Crystal & Symmetry & Theory & Average formation energy E_f for a vacancy set [eV] \\
\hline
LaMg₈Al₄ & I4/mmm & DFT-r2SCAN & 0.86 \\